formula, space group, case, method, result
magnesium boron nitride (Mg3BN3), P4/mmm, "+2.4% [001] uniaxial strain, lateral dimensions fixed", PET-OMat-S (machine-learned potential), elastic strain energy 4.340 meV/atom; σ_uniaxial (tensile > 0) 5.254 GPa
Cs3TlF4 (cesium thallium fluoride), R3m, (0001) plane strained biaxially by +1%, TM, elastic strain energy 0.239 meV/atom; mean in-plane normal stress in the tension-positive convention 0.298 GPa
ordered Si0.5Ge0.5, P-6m2, +2.4% shear deformation between [0001] and [11-20], SCAN+rVV10, elastic strain energy 1.916 meV/atom; shear stress τ 1.297 GPa
ordered MgS0.6Se0.2Te0.2, Imm2, +6.75% shear deformation between [100] and [010], PET-OMat-S+D3(BJ) (machine-learned potential), elastic strain energy 3.812 meV/atom; shear stress τ 0.739 GPa
As1 Ba1 F1, Cmcm, (001) plane strained biaxially by +2%, HSE06 hybrid DFT, elastic strain energy 5.789 meV/atom; mean in-plane normal stress in the tension-positive convention 1.806 GPa
ilmenite-type calcium tin oxide, -, (0001) plane strained biaxially by -2%, r2SCAN meta-GGA, elastic strain energy 10.57 meV/atom; mean in-plane normal stress in the tension-positive convention -6.415 GPa
Cd1 Ga1 In1 Se2 Te2, C2, +2.4% strain applied along the [001] axis, MACE-MPA-0 (machine-learned potential), elastic strain energy 1.361 meV/atom; σ_uniaxial (tensile > 0) 0.565 GPa
2H-silicon carbide, -, +3% shear deformation between [1-100] and [0001], r2SCAN meta-GGA, elastic strain energy 4.804 meV/atom; shear stress τ 4.966 GPa